Simulation summary

* aqueous reaction H2O + H10Si5 (SMILES [SiH2]1[SiH2][SiH2][SiH2][SiH2]1) → SiH2(OH)(SiH2SiH2SiH2SiH3), 1 M undissociated species in pure water, implicit solvent only: DLPNO-CCSD(T)/CBS//B3LYP-D4 plus ωB97M-V/SMD solvation (remark: checked against only a few measurements) reaction free energy at 25 °C -44.7 kJ/mol
* the aqueous reaction H2O2 + Si(OH)3(SbH2) → H2O + Si(OH)3(OSbH2), undissociated molecules at 1 mol/L in pure water, no explicit solvent: r2SCAN-D4/SMD//B3LYP-D4 (remark: checked against only a few measurements) reaction free energy at 25 °C -425.9 kJ/mol
* reaction in water with HCl and Mo(O)$_{2}$(OH)(NHMo(O)$_{2}$(OH)) as reactants and Mo(O)$_{2}$(OH)(NH$_{2}$) and Mo(O)$_{2}$Cl(OH) as products, 1 M undissociated species in pure water, implicit solvent only: ωB97M-V/SMD//B3LYP-D4 (remark: checked against only a few measurements) reaction free energy at 25 °C -78.5 kJ/mol, ΔE$_{elec}$ of reaction -84.4 kJ/mol
* formation of Si(OH)(NH$_{2}$)$_{3}$ and Si(OH)$_{4}$ from Si(NH$_{2}$)$_{3}$(OSi(OH)$_{3}$) and H$_{2}$O in aqueous solution, 1 M undissociated species in pure water, implicit solvent only: LC-ωPBE-D3(BJ)/SMD//B3LYP-D4 (remark: checked against only a few measurements) reaction free energy at 25 °C 9.6 kJ/mol
* the aqueous reaction H3PO4 + Ga(OH)2(NHGaCl2(H2O))(H2O) → P(O)(OH)2(OGaCl2(H2O)) + Ga(OH)2(NH2)(H2O), undissociated molecules at 1 mol/L in pure water, no explicit solvent: r2SCAN-D4/SMD//B3LYP-D4 (remark: checked against only a few measurements) reaction free energy at 25 °C -30.3 kJ/mol
* the aqueous reaction HCl + GeF2(OH)(OSiH3) → SiH3(OH) + GeF2Cl(OH), undissociated molecules at 1 mol/L in pure water, no explicit solvent: LC-ωPBE-D3(BJ)/SMD//B3LYP-D4 (remark: checked against only a few measurements) reaction free energy at 25 °C -18.5 kJ/mol
* reaction of H$_{2}$O with Si(OH)$_{3}$(SiH$_{2}$PH$_{2}$) in water to give Si(OH)$_{4}$ and SiH$_{3}$(PH$_{2}$), 1 M undissociated species in pure water, implicit solvent only: PBE0-D3(BJ)/SMD//B3LYP-D4 (remark: checked against only a few measurements) reaction free energy at 25 °C -106.4 kJ/mol
* reaction of CH$_{3}$C(O)OOH with Si(OH)$_{3}$(SbH$_{2}$) in water to give CH$_{3}$COOH and Si(OH)$_{3}$(OSbH$_{2}$), 1 M undissociated species in pure water, implicit solvent only: r2SCAN-D4/SMD//B3LYP-D4 (remark: checked against only a few measurements) reaction free energy at 25 °C -419.7 kJ/mol